{"compound": "GaSb (gallium(III) antimonide)", "system": "Ptᵢ center", "method": "r²SCAN+rVV10", "Bader charge of the Pt atom in charge state 0 [e]": -0.79}